Crystal	Symmetry	Case	Method	Remark	Surface energy [J/m²]
β-molybdenum digermanide(101)	I4/mmm	thickness t = 15.5 Å	r2SCAN meta-GGA	doubtful: it includes the strain energy of another functional's geometry	1.64
wurtzite CdS	P63mc	(10-10) surface, 3.6 Å film	DFT (PBE)	doubtful: it includes the strain energy of another functional's geometry	0.24
CsNC(010)	Amm2	thickness t = 17.2 Å	r2SCAN meta-GGA	-	0.16
Ba$_3$In$_2$O$_6$(101)	I4/mmm	thickness t = 4.1 Å	DFT (PBEsol)	-	0.71